## the gas-phase protolysis WH2F4 + H2 → WH3F3 + HF
PBE0-D3(BJ) on a saddle from the learned potential OrbMol-v2 results
remark: not checked against measurements; DFT didn't confirm this saddle
Eel(TS) − ΣE_el(isolated reactants) for the singlet path: 86.4 kJ mol⁻¹

## exchange reaction Mo(CH2CHCH2)4(g) + AlH3(g) → MoH(CH2CHCH2)3(g) + AlH2(CH2CHCH2)(g)
PW6B95-D3(BJ) on a saddle from the learned potential OrbMol-v2 results
remark: not checked against measurements; DFT didn't confirm this saddle
zero-point-exclusive TS energy relative to the reactants at infinite separation (S = 0 path, elementary step 2 of 2): -48.7 kJ mol⁻¹